We ran HISS+SOC on a (0001)-oriented Rh2Pd surface (space group P-3m1) (thickness t = 6.6 Å) and found that its calculated electronic band gap is 0.00 eV.

We ran HSE06 on Sr2MgV2O8 (space group R-3m) and found that its calculated electronic band gap is 5.16 eV.